NaAg$_2$F$_4$ [No. 141]
functional: r²SCAN
sunlight absorbed by an opaque piece: 87 %
daylight through a 10 nm film: 96 %
width of hyperbolic range: 0.66 eV
mean interband ε2 from 800 to 2500 nm: 0.37